| Formula | Symmetry | Case | Theory | Lattice thermal conductivity within one 100 nm grain (a) [W/(m K)] | Lattice thermal conductivity within one 100 nm grain (b) [W/(m K)] | Lattice thermal conductivity within one 100 nm grain (c) [W/(m K)] |
|---|---|---|---|---|---|---|
| LiLa2TaO6 | P21/c | at 300 K | DFT (r2SCAN) | 1.9 | 1.5 | 1.9 |